Relaxed structures from a DFT study of P on Si's site at the C core of the Frank partial of vacancy type in SiC (P63mc)

They can include metastable forms and reference structures, such as a clean host or a free molecule. Learned potentials proposed many of the starting structures, and made any amorphous part.

The defect in the dipole's cell (C360PSi359, charge -1), relaxed in r2SCAN:
720
Lattice="15.9459 -19.0004 0.0069 16.0182 19.0004 0.1043 0 0 12.3107" pbc="T T T"
C 14.196 -6.485 0.044
Si 24.799 -8.034 0.066
C 19.482 -6.546 0.062
Si 15.984 -5.928 0.058
Si 21.238 -5.86 0.066
C 16.029 -4.056 0.086
C 21.252 -3.999 0.079
C 10.71 -3.706 0.06
Si 17.797 -3.434 0.087
Si 12.551 -3.344 0.091
C 17.864 -1.563 0.11
Si 16.131 -0.935 0.13
Si 21.351 -0.898 0.1
C 16.095 0.93 0.139
C 21.235 0.92 0.136
Si 19.524 1.544 0.129
C 8.989 2.858 0.113
C 14.287 3.411 0.144
C 19.485 3.42 0.113
Si 21.257 3.967 0.103
Si 16.037 4.059 0.127
C 10.692 5.593 0.1
Si 7.113 5.749 0.064
C 21.277 5.841 0.091
C 16.006 5.93 0.106
Si 12.459 6.378 0.11
Si 17.775 6.568 0.097
C 7.128 7.653 0.063
C 12.468 8.252 0.09
C 17.767 8.462 0.083
Si 10.66 8.687 0.083
Si 15.993 9.078 0.085
C 10.664 10.564 0.068
C 12.689 -1.514 0.166
Si 10.982 -0.889 0.206
C 11.068 0.922 0.213
Si 14.379 1.559 0.192
Si 10.719 3.745 0.157
Si 9.214 1.021 0.379
Si 6.346 0.233 1.225
C 8.002 -3.314 1.407
Si 4.455 -2.307 1.425
C 4.494 -0.356 1.353
Si 0.787 0.324 1.449
C 16.787 -16.752 1.486
C 18.62 -14.199 1.525
C 13.239 -14.034 1.517
Si 15.032 -13.488 1.524
Si 20.404 -13.516 1.549
C 15.045 -11.567 1.546
C 9.733 -11.098 1.527
Si 13.287 -10.822 1.542
C 7.946 -8.388 1.506
Si 11.514 -8.149 1.541
C 6.167 -5.674 1.48
Si 7.971 -5.227 1.465
C 2.631 -2.902 1.456
C 6.349 2.286 1.478
Si 2.661 2.879 1.478
C 20.403 -11.588 1.573
Si 18.608 -10.994 1.562
C 18.599 -9.095 1.578
C 13.267 -8.927 1.556
C 23.926 -8.749 1.602
Si 16.831 -8.455 1.574
Si 22.12 -8.302 1.593
C 16.844 -6.565 1.594
C 22.119 -6.438 1.604
C 11.52 -6.263 1.555
Si 18.612 -5.933 1.603
Si 13.341 -5.834 1.586
Si 23.867 -5.702 1.605
C 18.644 -4.063 1.622
C 13.398 -3.982 1.626
C 23.843 -3.888 1.608
Si 15.185 -3.419 1.632
Si 20.399 -3.398 1.621
Si 9.82 -3.011 1.6
Si 25.488 -2.952 1.606
C 29.113 -2.933 1.596
C 20.483 -1.544 1.638
Si 24.218 -1.067 1.601
Si 18.73 -0.933 1.649
C 30.903 -0.305 1.578
C 25.291 0.466 1.567
Si 27.188 0.527 1.586
C 27.376 2.523 1.603
Si 29.186 3.025 1.604
Si 8.031 3.308 1.63
C 22.095 3.35 1.642
Si 23.884 3.782 1.612
C 8.03 5.215 1.612
C 23.935 5.642 1.615
C 18.638 5.929 1.637
Si 25.755 5.996 1.621
Si 9.776 6.096 1.638
Si 15.128 6.539 1.644
Si 20.421 6.496 1.629
C 9.799 7.976 1.621
Si 7.983 8.377 1.603
C 15.122 8.423 1.627
C 20.417 8.386 1.618
Si 23.994 8.715 1.618
Si 13.33 8.946 1.627
Si 18.658 9.072 1.619
C 13.318 10.843 1.611
C 18.642 10.974 1.607
Si 11.509 11.308 1.606
Si 22.204 11.41 1.604
Si 16.859 11.633 1.607
C 11.495 13.219 1.6
C 16.843 13.555 1.593
Si 13.216 14.095 1.597
Si 18.639 14.172 1.584
Si 14.972 16.757 1.58
C 15.273 -1.554 1.668
Si 13.552 -0.921 1.705
C 13.556 0.923 1.729
C 18.663 0.928 1.666
Si 22.191 1.481 1.684
Si 16.944 1.562 1.68
C 11.673 3.317 1.69
C 16.887 3.439 1.665
Si 13.408 3.996 1.682
Si 18.645 4.05 1.652
C 13.368 5.842 1.65
C 9.962 -1.165 1.773
Si 11.831 1.509 1.782
C 8.773 -0.062 2.027
C 7.288 -0.556 2.601
Si 7.181 -2.51 2.901
Si 3.563 0.306 2.929
C 14.048 -16.691 3.033
Si 15.872 -16.098 3.032
Si 8.848 -7.854 3.045
C 8.834 -5.949 3.021
Si 5.314 -4.95 3.012
C 5.349 -3.001 2.973
C 1.723 -0.324 2.974
C 3.588 2.238 3.007
Si 5.4 2.91 3.029
C 15.918 -14.171 3.058
Si 17.712 -13.555 3.068
Si 12.383 -13.298 3.06
C 17.72 -11.635 3.095
C 12.388 -11.38 3.077
Si 15.943 -10.968 3.09
Si 21.265 -10.882 3.12
Si 10.637 -10.573 3.068
C 15.937 -9.071 3.107
C 21.254 -8.997 3.127
C 10.602 -8.676 3.074
Si 14.179 -8.366 3.101
Si 19.475 -8.431 3.122
Si 24.799 -8.034 3.144
C 14.196 -6.486 3.122
C 19.481 -6.546 3.139
C 24.801 -6.168 3.144
Si 15.984 -5.929 3.137
Si 21.238 -5.859 3.144
Si 10.661 -5.573 3.093
Si 26.519 -5.25 3.145
C 10.708 -3.703 3.136
Si 22.992 -3.304 3.148
C 26.491 -3.327 3.144
Si 28.159 -2.322 3.135
C 23.149 -1.42 3.146
C 28.081 -0.27 3.125
Si 29.961 0.353 3.122
Si 24.452 1.26 3.096
C 24.71 3.1 3.144
Si 26.542 3.318 3.146
C 5.385 4.872 3.079
Si 7.116 5.748 3.141
C 7.129 7.653 3.14
C 10.663 10.564 3.146
C 21.305 10.844 3.144
C 15.974 10.981 3.148
Si 14.174 11.557 3.147
Si 19.54 11.583 3.143
C 14.148 13.495 3.137
C 19.531 13.506 3.125
Si 15.929 14.189 3.131
C 15.907 16.117 3.117
Si 17.727 16.751 3.099
C 16.03 -4.059 3.165
C 21.251 -3.999 3.157
Si 17.797 -3.435 3.165
Si 12.55 -3.338 3.169
C 17.867 -1.564 3.188
C 12.689 -1.511 3.243
Si 16.134 -0.935 3.207
Si 21.35 -0.898 3.177
C 16.106 0.93 3.224
C 21.233 0.919 3.213
Si 19.522 1.544 3.206
C 8.984 2.863 3.192
C 14.285 3.41 3.219
C 19.485 3.419 3.191
Si 10.726 3.747 3.223
Si 21.256 3.967 3.181
Si 16.031 4.057 3.204
C 26.608 5.251 3.159
C 10.688 5.603 3.184
C 21.276 5.841 3.169
C 16.007 5.93 3.183
Si 23.078 6.316 3.156
Si 12.457 6.379 3.187
Si 17.774 6.568 3.175
C 23.077 8.2 3.156
C 12.468 8.254 3.169
C 17.767 8.462 3.161
Si 10.66 8.686 3.161
Si 21.323 8.947 3.155
Si 15.994 9.079 3.163
Si 10.983 -0.871 3.295
C 11.036 0.919 3.341
Si 14.382 1.551 3.259
Si 9.216 1.024 3.465
Si 6.35 0.235 4.303
C 4.495 -0.356 4.431
Si 7.97 -5.227 4.542
C 7.999 -3.316 4.484
C 2.631 -2.902 4.534
Si 4.456 -2.306 4.503
Si 0.788 0.324 4.526
C 16.787 -16.752 4.563
C 18.62 -14.199 4.602
C 13.239 -14.034 4.595
Si 15.031 -13.488 4.601
Si 20.405 -13.516 4.626
C 15.045 -11.567 4.624
C 9.733 -11.098 4.604
Si 18.608 -10.994 4.64
Si 13.287 -10.822 4.619
C 13.267 -8.926 4.633
C 7.946 -8.388 4.584
Si 11.514 -8.148 4.618
C 11.52 -6.262 4.632
C 6.166 -5.675 4.557
C 25.29 0.466 4.645
C 6.348 2.287 4.557
Si 2.662 2.879 4.556
C 20.404 -11.588 4.651
C 18.6 -9.095 4.656
C 23.925 -8.748 4.68
Si 16.831 -8.455 4.652
Si 22.119 -8.301 4.671
C 16.845 -6.566 4.673
C 22.118 -6.437 4.681
Si 18.612 -5.933 4.68
Si 13.34 -5.833 4.663
Si 23.866 -5.702 4.683
C 18.645 -4.063 4.7
C 13.397 -3.982 4.703
C 23.843 -3.888 4.686
Si 15.185 -3.418 4.709
Si 20.399 -3.398 4.699
Si 9.817 -3.012 4.68
Si 25.488 -2.952 4.684
C 29.113 -2.933 4.674
C 15.273 -1.553 4.746
C 20.484 -1.544 4.716
Si 24.217 -1.067 4.678
Si 18.732 -0.932 4.727
C 30.903 -0.305 4.655
Si 27.187 0.527 4.663
C 18.667 0.928 4.746
C 27.375 2.523 4.681
Si 29.186 3.025 4.681
Si 8.031 3.31 4.705
C 22.095 3.35 4.719
C 16.887 3.439 4.742
Si 23.884 3.781 4.689
Si 18.644 4.05 4.73
C 8.029 5.217 4.692
C 23.935 5.642 4.693
C 13.369 5.842 4.728
C 18.639 5.929 4.715
Si 25.755 5.996 4.699
Si 9.775 6.1 4.717
Si 15.127 6.538 4.72
Si 20.421 6.496 4.707
C 9.798 7.98 4.702
Si 7.982 8.378 4.682
C 15.122 8.424 4.704
C 20.418 8.386 4.696
Si 23.994 8.715 4.695
Si 13.33 8.947 4.704
Si 18.658 9.073 4.697
C 13.318 10.843 4.689
C 18.643 10.974 4.684
Si 11.509 11.307 4.684
Si 22.203 11.41 4.682
Si 16.859 11.633 4.684
C 11.495 13.219 4.677
C 16.843 13.555 4.671
Si 13.216 14.095 4.675
Si 18.639 14.172 4.661
Si 14.972 16.757 4.657
Si 13.551 -0.917 4.778
C 13.555 0.925 4.806
Si 22.19 1.48 4.761
Si 16.948 1.561 4.759
C 11.673 3.32 4.769
Si 13.407 3.993 4.755
C 9.951 -1.176 4.863
Si 11.823 1.508 4.862
C 8.765 -0.068 5.112
C 7.285 -0.558 5.683
Si 7.179 -2.511 5.978
Si 3.564 0.306 6.006
C 14.048 -16.691 6.111
Si 15.872 -16.098 6.109
C 15.918 -14.171 6.135
Si 17.712 -13.555 6.145
Si 12.383 -13.298 6.138
Si 10.637 -10.573 6.146
Si 8.848 -7.853 6.122
C 8.834 -5.948 6.099
Si 5.313 -4.95 6.089
C 5.348 -3.002 6.051
C 1.724 -0.324 6.051
C 3.588 2.238 6.085
Si 5.399 2.911 6.106
C 17.72 -11.635 6.172
C 12.388 -11.38 6.155
Si 15.943 -10.968 6.167
Si 21.265 -10.882 6.198
C 15.937 -9.071 6.185
C 21.254 -8.997 6.205
C 10.602 -8.675 6.152
Si 14.179 -8.365 6.178
Si 19.475 -8.432 6.2
Si 24.799 -8.034 6.221
C 14.196 -6.486 6.2
C 19.481 -6.546 6.217
C 24.801 -6.168 6.221
Si 15.984 -5.929 6.214
Si 21.238 -5.86 6.222
Si 10.661 -5.573 6.171
Si 26.519 -5.25 6.223
C 16.029 -4.058 6.243
C 21.252 -3.999 6.235
C 10.709 -3.704 6.215
Si 17.797 -3.435 6.243
Si 12.55 -3.338 6.245
Si 22.992 -3.305 6.225
C 26.492 -3.327 6.221
Si 28.159 -2.322 6.213
C 23.149 -1.42 6.224
C 28.081 -0.27 6.202
Si 29.961 0.354 6.199
Si 24.452 1.261 6.174
C 24.71 3.1 6.222
Si 26.542 3.318 6.224
C 5.384 4.872 6.158
C 26.608 5.251 6.236
Si 7.116 5.748 6.219
C 21.276 5.841 6.246
Si 23.078 6.316 6.234
C 7.129 7.653 6.219
C 23.077 8.2 6.233
C 12.468 8.254 6.247
C 17.767 8.462 6.238
Si 10.66 8.686 6.24
Si 21.323 8.948 6.233
Si 15.994 9.079 6.24
C 10.663 10.564 6.224
C 21.305 10.844 6.222
C 15.974 10.981 6.226
Si 14.175 11.557 6.225
Si 19.54 11.583 6.22
C 14.149 13.495 6.214
C 19.53 13.506 6.203
Si 15.929 14.189 6.208
C 15.907 16.117 6.195
Si 17.728 16.751 6.177
C 17.866 -1.564 6.266
C 12.689 -1.511 6.32
Si 16.133 -0.934 6.283
Si 21.35 -0.898 6.256
C 16.106 0.93 6.303
C 21.234 0.919 6.293
Si 19.522 1.544 6.286
Si 14.382 1.551 6.329
C 8.985 2.863 6.269
C 14.285 3.41 6.298
C 19.485 3.419 6.269
Si 10.726 3.747 6.294
Si 21.256 3.967 6.258
Si 16.031 4.057 6.28
C 10.688 5.603 6.264
C 16.007 5.93 6.261
Si 12.457 6.379 6.262
Si 17.774 6.568 6.252
Si 10.982 -0.872 6.371
C 11.036 0.917 6.438
Si 9.217 1.025 6.542
Si 6.35 0.234 7.381
C 4.496 -0.356 7.51
C 16.787 -16.752 7.641
C 6.167 -5.674 7.635
Si 7.971 -5.226 7.62
C 8.002 -3.312 7.562
C 2.631 -2.902 7.612
Si 4.456 -2.307 7.58
Si 0.787 0.324 7.604
C 6.348 2.287 7.635
Si 2.661 2.879 7.633
C 18.62 -14.199 7.68
C 13.239 -14.034 7.673
Si 15.032 -13.488 7.679
Si 20.404 -13.516 7.704
C 15.045 -11.567 7.702
C 20.403 -11.588 7.729
C 9.733 -11.098 7.682
Si 18.608 -10.994 7.717
Si 13.287 -10.822 7.697
C 18.599 -9.095 7.733
C 13.267 -8.927 7.711
Si 16.831 -8.455 7.73
C 7.946 -8.388 7.661
Si 22.12 -8.302 7.749
Si 11.514 -8.149 7.696
C 11.52 -6.263 7.71
Si 13.341 -5.833 7.74
C 30.903 -0.305 7.733
C 25.291 0.466 7.722
Si 27.188 0.527 7.741
C 16.843 13.555 7.749
Si 18.639 14.172 7.739
Si 14.972 16.757 7.735
C 23.926 -8.749 7.758
C 16.844 -6.565 7.751
C 22.119 -6.438 7.759
Si 18.612 -5.933 7.758
Si 23.867 -5.702 7.76
C 18.644 -4.063 7.778
C 13.397 -3.981 7.78
C 23.843 -3.888 7.763
Si 15.185 -3.418 7.786
Si 20.399 -3.398 7.777
Si 9.819 -3.012 7.757
Si 25.488 -2.952 7.761
C 29.113 -2.933 7.751
C 15.272 -1.553 7.824
C 20.483 -1.544 7.794
Si 24.218 -1.067 7.756
Si 18.73 -0.932 7.805
C 18.664 0.928 7.827
Si 22.191 1.481 7.839
Si 16.944 1.562 7.837
C 27.376 2.524 7.759
Si 29.186 3.025 7.759
Si 8.03 3.307 7.78
C 11.674 3.318 7.849
C 22.095 3.35 7.797
C 16.887 3.439 7.82
Si 23.884 3.782 7.767
Si 13.408 3.996 7.83
Si 18.645 4.05 7.807
C 8.029 5.215 7.772
C 23.935 5.642 7.77
C 13.368 5.842 7.805
C 18.638 5.929 7.793
Si 25.755 5.996 7.776
Si 9.776 6.095 7.796
Si 15.128 6.539 7.797
Si 20.421 6.496 7.784
C 9.799 7.976 7.783
Si 7.983 8.377 7.76
C 15.122 8.423 7.782
C 20.417 8.386 7.773
Si 23.995 8.715 7.773
Si 13.33 8.946 7.782
Si 18.658 9.073 7.774
C 13.318 10.843 7.767
C 18.642 10.974 7.762
Si 11.509 11.307 7.762
Si 22.204 11.41 7.759
Si 16.859 11.633 7.762
C 11.495 13.219 7.755
Si 13.216 14.095 7.752
C 9.959 -1.171 7.948
Si 13.551 -0.92 7.853
C 13.555 0.924 7.885
Si 11.831 1.51 7.94
C 8.779 -0.063 8.195
C 7.29 -0.552 8.765
C 5.349 -3.001 9.128
Si 7.181 -2.511 9.057
C 1.723 -0.324 9.129
Si 3.562 0.306 9.083
C 14.048 -16.691 9.189
Si 15.871 -16.098 9.187
C 15.917 -14.171 9.213
Si 17.712 -13.555 9.223
Si 12.383 -13.298 9.215
C 17.72 -11.635 9.25
C 12.388 -11.38 9.232
Si 15.943 -10.968 9.245
Si 10.637 -10.573 9.223
C 10.602 -8.676 9.229
Si 8.848 -7.854 9.2
C 8.834 -5.949 9.176
Si 10.661 -5.576 9.248
Si 5.314 -4.95 9.167
C 3.588 2.238 9.163
Si 5.399 2.911 9.183
C 5.383 4.872 9.235
Si 21.264 -10.882 9.276
C 15.937 -9.071 9.262
C 21.253 -8.997 9.283
Si 14.179 -8.365 9.256
Si 19.474 -8.431 9.278
Si 24.799 -8.034 9.299
C 14.196 -6.486 9.277
C 19.482 -6.546 9.295
C 24.801 -6.168 9.299
Si 15.984 -5.928 9.292
Si 21.238 -5.86 9.299
Si 26.519 -5.25 9.3
C 16.028 -4.055 9.321
C 21.252 -3.999 9.312
C 10.709 -3.705 9.293
Si 17.797 -3.434 9.321
Si 12.55 -3.342 9.322
Si 22.992 -3.305 9.303
C 26.492 -3.327 9.299
Si 28.159 -2.322 9.29
C 17.864 -1.563 9.345
C 23.149 -1.42 9.302
Si 21.351 -0.898 9.333
C 28.082 -0.27 9.28
Si 29.961 0.353 9.277
Si 24.453 1.26 9.251
C 8.986 2.857 9.349
C 24.71 3.1 9.299
Si 26.542 3.318 9.302
C 19.485 3.42 9.346
Si 21.257 3.967 9.336
C 26.608 5.251 9.314
C 10.691 5.591 9.35
Si 7.113 5.748 9.296
C 21.277 5.841 9.324
C 16.006 5.93 9.339
Si 23.078 6.316 9.312
Si 12.458 6.377 9.34
Si 17.775 6.568 9.33
C 7.128 7.653 9.296
C 23.077 8.2 9.311
C 12.468 8.251 9.325
C 17.767 8.462 9.316
Si 10.66 8.686 9.318
Si 21.323 8.947 9.31
Si 15.993 9.078 9.318
C 10.664 10.564 9.302
C 21.305 10.844 9.3
C 15.974 10.981 9.304
Si 14.175 11.557 9.303
Si 19.54 11.583 9.298
C 14.149 13.495 9.292
C 19.531 13.506 9.281
Si 15.929 14.189 9.286
C 15.907 16.117 9.273
Si 17.727 16.751 9.255
C 12.687 -1.51 9.398
Si 16.131 -0.934 9.36
C 16.096 0.931 9.388
C 21.235 0.92 9.37
Si 19.524 1.544 9.363
Si 14.379 1.559 9.397
C 14.286 3.411 9.374
Si 10.718 3.74 9.363
Si 16.036 4.059 9.357
Si 10.977 -0.89 9.459
C 11.053 0.921 9.563
Si 9.201 1.02 9.637
Si 6.345 0.233 10.459
C 7.997 -3.319 10.64
C 4.493 -0.356 10.587
C 16.787 -16.752 10.719
C 7.946 -8.388 10.739
C 6.165 -5.676 10.713
Si 7.969 -5.23 10.697
C 2.631 -2.902 10.689
Si 4.456 -2.307 10.658
Si 0.787 0.324 10.681
C 6.349 2.287 10.713
Si 2.661 2.879 10.711
C 18.62 -14.199 10.758
C 13.239 -14.034 10.75
Si 15.031 -13.488 10.756
Si 20.403 -13.516 10.782
C 15.045 -11.567 10.779
C 20.403 -11.588 10.806
C 9.733 -11.098 10.76
Si 18.607 -10.994 10.795
Si 13.287 -10.822 10.774
C 18.599 -9.095 10.811
C 13.267 -8.927 10.788
C 23.926 -8.748 10.835
Si 16.831 -8.455 10.807
Si 22.119 -8.302 10.826
Si 11.514 -8.149 10.774
C 16.844 -6.565 10.828
C 22.119 -6.437 10.837
C 11.52 -6.263 10.788
Si 18.613 -5.933 10.836
Si 13.341 -5.834 10.818
Si 23.867 -5.702 10.838
C 23.843 -3.888 10.841
Si 9.813 -3.023 10.835
Si 25.488 -2.952 10.839
C 29.114 -2.933 10.829
Si 24.218 -1.067 10.834
C 30.903 -0.305 10.811
C 25.29 0.466 10.8
Si 27.187 0.527 10.818
C 27.375 2.523 10.836
Si 29.186 3.025 10.836
Si 23.884 3.782 10.844
C 8.028 5.216 10.848
C 23.935 5.642 10.848
Si 7.981 8.378 10.837
C 13.318 10.842 10.844
C 18.643 10.974 10.839
Si 11.509 11.308 10.839
Si 22.203 11.409 10.837
Si 16.859 11.633 10.84
C 11.495 13.219 10.833
C 16.843 13.555 10.826
Si 13.216 14.095 10.83
Si 18.639 14.172 10.817
Si 14.972 16.757 10.813
C 18.645 -4.063 10.856
C 13.397 -3.981 10.858
Si 15.182 -3.416 10.864
Si 20.399 -3.398 10.854
C 15.265 -1.542 10.901
C 20.483 -1.544 10.871
Si 13.539 -0.931 10.935
Si 18.731 -0.932 10.883
C 18.666 0.929 10.902
Si 22.192 1.481 10.917
Si 16.948 1.564 10.914
Si 8.029 3.311 10.861
C 11.678 3.257 10.93
C 22.095 3.35 10.875
C 16.887 3.44 10.898
Si 13.426 3.989 10.912
Si 18.646 4.051 10.885
C 13.362 5.831 10.884
C 18.639 5.93 10.87
Si 25.755 5.996 10.854
Si 9.772 6.099 10.872
Si 15.127 6.535 10.876
Si 20.422 6.496 10.862
C 9.798 7.978 10.858
C 15.12 8.42 10.86
C 20.418 8.386 10.851
Si 23.995 8.715 10.85
Si 13.329 8.946 10.859
Si 18.658 9.073 10.852
C 9.945 -1.186 11.018
C 13.498 0.945 10.965
P 11.819 1.5 11.014
C 8.761 -0.077 11.271
C 7.282 -0.56 11.838
Si 7.178 -2.514 12.135
Si 5.313 -4.951 12.245
C 5.347 -3.003 12.206
C 1.723 -0.324 12.207
Si 3.562 0.306 12.162
C 3.588 2.238 12.24
C 14.048 -16.691 12.266
Si 15.871 -16.098 12.264
C 15.917 -14.171 12.291
Si 17.712 -13.555 12.301
Si 12.383 -13.298 12.293
C 17.719 -11.635 12.328
C 12.388 -11.38 12.31
Si 15.943 -10.968 12.323
Si 10.637 -10.573 12.301
C 15.937 -9.071 12.34
C 10.602 -8.676 12.307
Si 14.179 -8.365 12.333
Si 8.848 -7.854 12.278
C 8.834 -5.949 12.254
Si 10.661 -5.576 12.327
Si 24.452 1.261 12.329
Si 5.399 2.911 12.262
C 5.383 4.872 12.313
Si 17.727 16.751 12.333
Si 21.264 -10.882 12.353
C 21.253 -8.997 12.36
Si 19.474 -8.431 12.355
C 24.801 -6.168 12.377
Si 26.519 -5.25 12.378
Si 22.992 -3.305 12.381
C 26.492 -3.327 12.377
Si 28.159 -2.322 12.368
C 23.149 -1.42 12.379
C 28.081 -0.27 12.358
Si 29.96 0.354 12.355
C 24.71 3.1 12.377
Si 26.542 3.318 12.379
C 26.608 5.251 12.392
Si 23.078 6.316 12.389
C 23.077 8.2 12.389
Si 21.323 8.947 12.388
C 21.305 10.844 12.378
C 15.974 10.981 12.381
Si 14.175 11.557 12.38
Si 19.54 11.582 12.376
C 14.149 13.495 12.37
C 19.53 13.505 12.359
Si 15.929 14.189 12.364
C 15.907 16.117 12.351
